- 4H-SiC (P63mc), Be on Si's site next to N on C's site, 4H polytype, charge 0, spin 1/2, on the hexagonal site of C and the hexagonal site of Si, about Cs symmetry, nucleus: C with 1 Be at 1.81 Å and 3 Si at 1.85 to 1.87 Å, 3.17 Å from the atom with the most spin, mean of 2 alike: r2SCAN on HSE06 geometries (remark: in a test radical the isotropic part was over 25% off the all-electron value) isotropic HFCC for ¹³C 18.1 MHz, axial component b of the carbon-13 hyperfine tensor (A∥ = a + 2b) 7.11 MHz
- the reaction Pt(CH3)3Cp(g) → Pt(s) + 4 C2H2(g) + 3 H2(g): ωB97M-V with measured sublimation enthalpies (remark: this method missed its lab check) change in enthalpy on reaction, ΔH, at 298 K 7.14 eV
- the reaction CH3C(O)CHC(CH2)O* → CH2C(O)CHC(CH2)O* + H* on Rh(100): rev-vdW-DF2 (remark: this method missed its lab check) E_TS − E_IS, with the adsorbed reactant as initial state 0.26 eV
- hafnium zirconium oxide HfZrO4 (Pc, no. 7), Sc-F pair (Sc_Hf–F_O), polar orthorhombic phase, Hf and Zr in alternate (001) planes, charge +1, spin 1/2, on the O site with 2 Hf and 1 Zr at a mean 2.11 Å, about C1 symmetry, nucleus: O with 2 Zr at 2.16 to 2.27 Å and 1 Sc at 2.25 Å, with the most spin: PBEsol on HSE06 geometries (remark: a lower, rearranged state exists) ¹⁷O A_iso -21.3 MHz, anisotropic part b of the ¹⁷O hyperfine interaction (A∥ = a_iso + 2b) -79.3 MHz, ¹⁷O nuclear quadrupole coupling e²Qq/h -8.01 MHz, Voronoi spin population of the atom 0.536 electrons
- loss of one H atom from adsorbed CH3N(C)CHCH(O)N(CH3)CH3 to the Co(0001) surface, leaving CH3N(C)CHCH(O)N(CH2)CH3* and H*: optB88-vdW//rev-vdW-DF2 (remark: not checked against measurements) reaction energy with each species adsorbed separately 0.18 eV
- α-cristobalite SiO2(101) with a single-silanol density of 4.9 nm⁻², reaction O-SiHMe(OEt)* + H2O → O-SiHMe(OH)* + EtOH (co-reactant's ligand exchange; following O-H* + SiHMe(OEt)2 → O-SiHMe(OEt)* + EtOH; the grafted Si is bonded to one O of the surface), 1.63 nm² supercell: transition-state theory on HSE06-D3(BJ)//r2SCAN+rVV10 with a CCSD(T) cluster correction (remark: r2SCAN+rVV10 missed its lab check on barriers; a higher saddle may lie on the way) log10(k/s⁻¹) from the adsorbed state at 300 °C -0.2, log10(k/s⁻¹) from the adsorbed state at 400 °C 1.5
- amorphous Ga-Zn-O with Ga:Zn = 1:1, O atom (bonded to 2 Ga and 1 Zn at 1.84 to 1.98 Å), defect-free, melt-quenched sample 6: HSE06 on r2SCAN geometries (remark: such values missed their lab check; a learned potential made the glass) nuclear quadrupole coupling constant C_Q of ¹⁷O 5.36 MHz
- monoclinic HfO2 (P21/c, no. 14), As substituting for Hf, charge state +1, free-carrier scattering neglected, directionally averaged: r2SCAN + T-matrix and Boltzmann transport (remark: this method missed its lab check on dopants that give free carriers; the defect's scattering is probably a little low; the host's anharmonic force constants fit less well than usual) κ_ph (T = 300 K, n_def = 1 × 10¹⁷ cm⁻³) 13.0 W/(m·K), lattice component of the thermal conductivity at 300 K with 1 × 10¹⁸ defects per cm³ 13.0 W/(m·K), phonon thermal conductivity at 300 K and a defect density of 1 × 10¹⁹ cm⁻³ 12.8 W/(m·K), lattice contribution to the thermal conductivity at 300 K with 1 × 10²⁰ defects per cm³ 11.1 W/(m·K), κ_L at 300 K with 1 × 10²¹ defects/cm³ 6.45 W/(m·K)
- glassy ZrSiO4, one H2 molecule, lowest-energy site in one cell, centered 2.81 Å from the nearest atom of the pristine glass, shortest contact H–O 2.61 Å: r2SCAN+rVV10 (remark: not checked against measurements; a learned potential made the glass) solution energy E_sol (gas-phase reference, negative = bound) -0.13 eV, vibrational zero-point contribution to the solution energy E_sol 0.07 eV
- reaction MoH2Cp2* → MoHCp2* + H* on Mo(321) precovered with 10.8 H per nm², surface cell area 1.67 nm²: RPBE//rev-vdW-DF2 E_TS relative to the gas-phase reactant -0.23 eV, coverage-induced shift of the transition-state energy from its clean-surface value, both relative to the gas phase 1.86 eV
- reaction 1/2 [Cu(iPr-amd)]2(g) + 1/2 Al(C2H5)3(g) → Cu(s) + 1/2 Al(iPr-amd)(C2H5)2(g) + 1/2 HiPr-amd(g) + 1/2 C2H4(g), HiPr-amd: N,N'-diisopropylacetamidine, iPr-amd: N,N'-diisopropylacetamidinate: r2SCAN+rVV10//rev-vdW-DF2 (remark: this method missed its lab check, putting depositions too far uphill) reaction energy without zero-point or thermal corrections -1.06 eV, Δ_rG at 200 °C, p_i = 1 bar for every gas -1.48 eV, Δ_rG at 300 °C, p_i = 1 bar for every gas -1.57 eV, Δ_rG at 400 °C, p_i = 1 bar for every gas -1.65 eV
- reaction 3 HfCl4(g) + 9/2 (CH3)2NNH2(g) → Hf3N4(s) + 9/2 CH3NCH2(g) + 12 HCl(g) + 1/2 NH3(g): RPBE//rev-vdW-DF2 (remark: this method missed its lab check, putting depositions too far uphill) reaction energy without zero-point or thermal corrections 8.06 eV, Δ_rG at 200 °C, p_i = 1 bar for every gas 0.45 eV, Δ_rG at 300 °C, p_i = 1 bar for every gas -0.80 eV, Δ_rG at 400 °C, p_i = 1 bar for every gas -2.06 eV
- vanadium silicide VSi2 (P6222, no. 180), interstitial F (F_i) diffusion, along [001], the fastest diffusion direction: r2SCAN+rVV10 + harmonic transition-state theory on rescaled r2SCAN geometries and vibrations (remark: not checked against measurements; most of the impurity would be trapped at vacancies, so a measured diffusivity would be lower; reaching this path from the most stable site may cost more) log10 diffusivity (m²/s, T = 100 °C) -13.8, log10 diffusivity (m²/s, T = 400 °C) -10.5, log10 diffusivity (m²/s, T = 800 °C) -8.9, Arrhenius activation energy E_a of diffusion at 400 °C 0.55 eV, log₁₀ of the diffusivity prefactor in m²/s at 400 °C -6.3
- clean rutile SnO2 (110) surface, ordered monolayer of the alcohol C8H18O (R-OH → RO* + H*, R = octyl, H* on a surface anion), 2.33 molecules per square nanometre, with 1 in the computational cell: optB88-vdW on rev-vdW-DF2 geometries (remark: this kind of calculation missed its lab check; sensitive to the slab's thickness; such changes were mostly too negative) work function change upon coating (vacuum level shift, no band bending) -1.24 eV
- the aqueous cleavage of the Ge-O bond of Ge(OH)F2-OSiH3 (a cluster model of SiGe's oxide) by HF2⁻, 3 further explicit waters, etchant at 1 mol/L, associative path: ωB97M-V/SMD//B3LYP-D4 (remark: this method missed its lab check) ΔG‡(25 °C, largest rise from reactants or any earlier minimum, incl. off-path) 45.6 kJ mol⁻¹, lg(k/s⁻¹) per bond from Eyring theory at 25 °C and c(etchant) = 1 mol/L 4.8
- aluminum arsenide AlAs (F-43m, no. 216), C_As substitutional defect at a 30° Shockley partial with Al core, Burgers vector 1/6⟨112⟩, line along ⟨110⟩, glide plane (111), core structure: glide set, with its core atoms paired along the line, one defect per 16.1 Å of line: r2SCAN (remark: not checked against measurements; includes the potential of a charged line, which depends on the cell) Fermi level above the bulk VBM at which the defect at the core changes between charge states +1 and 0 1.10 eV, Fermi level above the bulk VBM at which the defect at the core changes between charge states 0 and -1 1.11 eV
- indium phosphide InP (F-43m, no. 216), ordered Bi-for-P substitution (1 per 8 P sites), neutral In8P7Bi supercell, space group F-43m, uniaxial tension along [111], all other stress components relaxed: PBEsol true stress at 1% elongation 0.93 GPa, true stress at 2.5% elongation 2.33 GPa, true stress at 5% elongation 4.59 GPa, true stress at 7.5% elongation 6.66 GPa, true stress at 10% elongation 8.41 GPa, true stress at 12.5% elongation 9.70 GPa
- tantalum nitride TaN (P-62m, no. 189), vacancy-mediated Mo diffusion, substitutional on the Ta site, paired with V_Ta: r2SCAN (remark: not checked against measurements; activation energies built on it missed their lab check) migration barrier within the (001) plane 4.36 eV, E_m (3D), upper bound 5.49 eV, highest saddle-point energy for solute jumps, relative to the most stable solute–vacancy pair 3.65 eV
- zinc-blende ZnTe, interstitial O (O_i) diffusion, path: the lowest for long-range travel, charge 0: r2SCAN (remark: not checked against measurements) minimum eigenvalue of ΔP_ij = P_ij(saddle) − ⟨P_ij(ground state)⟩, averaged over orientations, P being the elastic dipole tensor (positive for expansion) -1.5 eV, middle principal value of the elastic dipole difference between the transition state and the orientational average of the ground state, positive for expansion -0.7 eV, highest principal value of the activation elastic dipole tensor (saddle point minus orientation-averaged ground state, positive for expansion) 1.3 eV
- CH3CHI adsorbed on Ru(0001) precovered with 0.6 cymene per nm², 1.59 nm² cell, cymene: p-cymene: r2SCAN+rVV10//rev-vdW-DF2 (remark: the same calculation in rev-vdW-DF2 missed its lab check on clean surfaces) formation energy taking CH4(g), HI(g) and H2(g) as reference states 2.04 eV
- hydroxylated (-111) face of monoclinic-phase ZrO2 bearing 4.5 bridging OH groups per square nanometer, C atom (bonded to 3 H and In; 3.5 Å above the adsorbate-free surface's top heavy atom) of intact adsorbed InMe3, adsorbate coverage of 0.75 per nm²: HSE06 ΔSCF on r2SCAN+rVV10 geometries (remark: its lab check passed, but had no case like this; a bond of the surface opens) C 1s binding energy (referenced to the vacuum level of the adsorbate-free surface, calibrated to one measured line) 287.91 eV
- amorphous In-Ga-Zn-O (In:Ga:Zn = 4:1:1), O atom (bonded to 4 In; 3.73 Å from the defect) at an O vacancy holding one H (charge +1; as H on metal; the missing O was bonded to 4 In; nearest metals In at 2.1 Å, In at 2.2 Å, In at 2.3 Å, In at 2.8 Å and In at 3.8 Å): HSE06 on r2SCAN geometries (remark: such values missed their lab check; a learned potential made the glass) nuclear quadrupole coupling constant C_Q of ¹⁷O -1.38 MHz
- Pca2₁ Hf0.75Zr0.25O2 with 6.25% Si on the cation sites, stress-free, one Hf23Zr7Si2O64 SQS, homogeneous ferroelectric reversal, oxygen shifting across the cation planes via the Pbcm phase: r2SCAN+rVV10 average relative displacement of anions and cations on polarization reversal 0.825 Å, path-averaged Z* per anion -2.04 e
- W (Im-3m, no. 229), suspended (110)-oriented film, 1.12 nm in thickness,, thickness: 5 atomic layers, top-side adsorbate: ordered F at 7 atoms/nm², temperature: 300 K, transport direction: [1-1-1]: r2SCAN (remark: not checked against measurements) ballistic conductance per unit width 13.4 G₀/nm, ballistic Landauer conductance per cross-sectional area G/A 0.925 ×10¹⁵ S/m², conductance per unit cross section relative to bulk in the ballistic limit 1.11, σ/σ_bulk in the constant relaxation time approximation with τ = τ_bulk 0.799, ballistic conductance normalized to the clean-film value in the same crystallographic direction 0.816